Simulation summary

Within ωB97M-V//ωB97X-D3(BJ), gaseous WO2I⁻ (anion of: iododioxotungsten) (remark: spin-contaminated) is found to have a lowest-energy spin multiplicity of 1.
Within ωB97M-V//ωB97X-D3(BJ), gaseous Ru(acac)2 (name: bis(acetylacetonato)ruthenium) is found to have a lowest-energy spin multiplicity of 3.
gaseous PdCp(NH2)⁺ (cation of: amido(cyclopentadienyl)palladium) was studied in ωB97M-V//ωB97X-D3(BJ), where its lowest-energy spin multiplicity equals 2.
Within ωB97M-V//PBE0-D3(BJ), gaseous VCl3(SMe) is found to have a spin multiplicity 2S+1 of the electronic ground state of 2.
gaseous WO(NMe2) (name: (dimethylamido)oxotungsten) was studied in ωB97M-V//ωB97X-D3(BJ), where its lowest-energy spin multiplicity equals 4.
Within ωB97M-V//ωB97X-D3(BJ), gaseous PtMe2⁻ (anion of: dimethylplatinum) is found to have a lowest-energy spin multiplicity of 2.
gaseous IrF6 (name: iridium hexafluoride) was studied in ωB97M-V//ωB97X-D3(BJ), where its lowest-energy spin multiplicity equals 4.
Within ωB97M-V//ωB97X-D3(BJ), gaseous ReOF⁻ (anion of: fluorooxorhenium) is found to have a lowest-energy spin multiplicity of 2.
gaseous Hf(NEtMe)3⁻ (anion of: tris(ethylmethylamido)hafnium) was studied in ωB97M-V//ωB97X-D3(BJ) (remark: more diffuse functions might bind the anion more), where its lowest-energy spin multiplicity equals 1.
Within ωB97M-V//ωB97X-D3(BJ), gaseous WH4⁺ (cation of: tungsten tetrahydride) is found to have a lowest-energy spin multiplicity of 2.
gaseous CoF3⁺ (cation of: cobalt trifluoride) was studied in ωB97M-V//ωB97X-D3(BJ) (remark: a ground state's spin is unsure), where its lowest-energy spin multiplicity equals 6.
gaseous Si(OCH2)(OCH3)3 was studied in ωB97M-V//ωB97X-D3(BJ), where its 2S+1 (ground state) equals 2.
Within ωB97M-V//ωB97X-D3(BJ), gaseous MoCpMe2⁻ (anion of: (cyclopentadienyl)dimethylmolybdenum) (remark: a ground state's spin is unsure) is found to have a lowest-energy spin multiplicity of 3.
Within ωB97M-V//ωB97X-D3(BJ), gaseous Hf(NMe2)2(OMe)⁻ (anion of: bis(dimethylamido)(methoxo)hafnium) is found to have a lowest-energy spin multiplicity of 1.
Within ωB97M-V//ωB97X-D3(BJ), gaseous SOF⁻ (anion of: fluorooxosulfur) is found to have a lowest-energy spin multiplicity of 1.
Within ωB97M-V//ωB97X-D3(BJ), gaseous MoCl3(OMe) (name: trichloro(methoxo)molybdenum) is found to have a lowest-energy spin multiplicity of 3.
gaseous Bi(OH)⁺ (cation of: hydroxobismuth) was studied in ωB97M-V//ωB97X-D3(BJ), where its lowest-energy spin multiplicity equals 2.
gaseous Nb(NH2)4⁺ (cation of: tetraamidoniobium) was studied in ωB97M-V//ωB97X-D3(BJ), where its lowest-energy spin multiplicity equals 1.
Within ωB97M-V//ωB97X-D3(BJ), gaseous OsI (name: osmium monoiodide) is found to have a lowest-energy spin multiplicity of 4.
Within ωB97M-V//PBE0-D3(BJ), gaseous Ni(dmap)2 (dmap: 1-dimethylamino-2-propoxo) (remark: a ground state's spin is unsure) is found to have a spin multiplicity 2S+1 of the electronic ground state of 1.
Within ωB97M-V//ωB97X-D3(BJ), gaseous CoCl2(SMe2)⁻ (anion of: dichloro(dimethyl sulfide)cobalt) is found to have a lowest-energy spin multiplicity of 3.
gaseous AlCl2⁻ (anion of: aluminium dichloride) was studied in ωB97M-V//ωB97X-D3(BJ), where its lowest-energy spin multiplicity equals 1.
Within ωB97M-V//ωB97X-D3(BJ), gaseous La(iPrCp)2⁻ (anion of: bis(isopropylcyclopentadienyl)lanthanum) (remark: a ground state's spin is unsure; spin-contaminated) is found to have a lowest-energy spin multiplicity of 1.
gaseous BMe(PH3)⁺ (rearranged, cation of: methyl(phosphine)boron) was studied in ωB97M-V//ωB97X-D3(BJ) (remark: a structure keeps a stray imaginary mode), where its lowest-energy spin multiplicity equals 2.
Within ωB97M-V//ωB97X-D3(BJ), gaseous Mo(OOSi(OSiH3)3)Cl4 is found to have a 2S+1 (ground state) of 2.
Within ωB97M-V//ωB97X-D3(BJ), gaseous AsHF⁻ (anion of: fluorohydridoarsenic) is found to have a lowest-energy spin multiplicity of 1.
gaseous TaF2⁻ (anion of: tantalum difluoride) was studied in ωB97M-V//ωB97X-D3(BJ) (remark: a ground state's spin is unsure), where its lowest-energy spin multiplicity equals 3.
gaseous GeH was studied in ωB97M-V//PBE0-D3(BJ), where its spin multiplicity 2S+1 of the electronic ground state equals 2.
Within ωB97M-V//PBE0-D3(BJ), gaseous Ni(acnac)2 (acnac: 4-methylamino-3-penten-2-onato) (remark: a ground state's spin is unsure) is found to have a spin multiplicity 2S+1 of the electronic ground state of 3.
gaseous Ru(N2)⁺ (cation of: (dinitrogen)ruthenium) was studied in ωB97M-V//ωB97X-D3(BJ), where its lowest-energy spin multiplicity equals 4.
Within ωB97M-V//ωB97X-D3(BJ), gaseous MoCl(CO)3⁺ (cation of: tricarbonylchloromolybdenum) is found to have a lowest-energy spin multiplicity of 3.
gaseous Au(N2)⁻ (anion of: (dinitrogen)gold) was studied in ωB97M-V//ωB97X-D3(BJ), where its lowest-energy spin multiplicity equals 1.